Computed values

Q: What does r2SCAN+U give for Sr3Fe2O5 (Immm)?
A: The ΔE_f is -2.46 eV per atom.

Task: estimate the r2SCAN meta-GGA result for the (101) facet of orthorhombic TmRuZn (Imma).
Answer: work function φ 2.70 eV

Task: estimate the r2SCAN+rVV10 result for tetragonal Ba3SrZr4O12 (I4/mmm).
Answer: magnetic moment per atom 0.00 μ_B/atom

Q: What does r2SCAN meta-GGA give for Sc7NbB16 (P6/mmm)?
A: The mean atomic volume is 9.9 Å³/atom.

Task: estimate the the study of a defect (r2SCAN, against HSE06's band edges) result for Ag_i in calciotantite (CaTa4O11).
Answer: defect formation energy at mid-gap under the most favorable growth conditions 0.43 eV and interstitial formation energy at mid-gap (elemental reference) 0.43 eV

Task: estimate the a search for hops corrected in HSE06 (with a learned potential, which alone relaxed some or all structures) result for monoclinic Ba2MoO3F4 (Cc) (ion: H, by: interstitial, directions: 1).
Answer: HSE06 migration barrier of interstitial H along the lowest-energy path 0.391 eV

Q: What does HSEsol give for Zn16PbSi16Sb31 (C2)?
A: The mean atomic volume is 26.9 Å³/atom.

Q: What does G0W0 from r2SCAN give for tetragonal LiAlTe2 (I-42d)?
A: The calculated difference between the direct and fundamental G0W0 band gaps without excitonic effects is 0.00 eV.

Task: estimate the r2SCAN+rVV10 result for the (0001) surface of Bi2Sn3Te6 (R-3m).
Answer: ionization potential (IP) 4.84 eV

Task: estimate the r2SCAN meta-GGA result for monoclinic Ir3Zn8 (C2/m).
Answer: ΔE_f -0.23 eV per atom

Task: estimate the r2SCAN meta-GGA result for the (001) facet of orthorhombic Hf2ZrN4 (Pnma).
Answer: ionization potential (IP) 5.25 eV

Q: What does HSEsol give for monoclinic Ag40GeSi7O32 (Cm)?
A: The ΔE_f is -0.87 eV per atom.